Computed values

antipolar Pbca HfO₂ (100) slab in vacuum (6 cation layers), indexed to lattice parameters 10.0, 5.2 and 5.0 Å, clean slab with relaxed in-plane lattice vectors, areas of the bulk-truncated slab by r2SCAN+rVV10 (remark: this method missed its lab check) => (d_1,2 − d_bulk)/d_bulk for cation planes numbered from the surface (mean over both sides of the slab) -2.5 %, (d_2,3 − d_bulk)/d_bulk for cation planes numbered from the surface (mean over both sides of the slab) 0.0 %, (d_3,4 − d_bulk)/d_bulk for cation planes numbered from the surface (mean over both sides of the slab) -0.4 %
a free-standing (-111) film of 6 cation layers cut from monoclinic (P21/c) ZrO2, bare by r2SCAN+rVV10 (remark: this method missed its lab check) => (d_1,2 − d_bulk)/d_bulk for cation planes numbered from the surface (mean over both sides of the slab) 0.5 %, (d_2,3 − d_bulk)/d_bulk for cation planes numbered from the surface (mean over both sides of the slab) 0.2 %, (d_3,4 − d_bulk)/d_bulk for cation planes numbered from the surface (mean over both sides of the slab) 0.2 %
m-Hf₀.₅Zr₀.₅O₂ (100) slab in vacuum (P21/c, 6 cation layers), alternating Hf/Zr layers, coverage of 1 HCl per 27 Å² surface cell on each side by r2SCAN+rVV10 (remark: not checked against measurements; sensitive to the arrangement of H) => percentage change from bulk in the separation of cation layers 1 and 2 (labelled from the surface whose vacuum level is higher) 0.2 %, percentage change from bulk in the separation of cation layers 2 and 3 (labelled from the surface whose vacuum level is higher) 0.1 %, percentage change from bulk in the separation of cation layers 3 and 4 (labelled from the surface whose vacuum level is higher) -0.1 %, percentage change from bulk in the separation of cation layers 4 and 5 (labelled from the surface whose vacuum level is higher) 0.1 %, percentage change from bulk in the separation of cation layers 5 and 6 (labelled from the surface whose vacuum level is higher) 0.1 %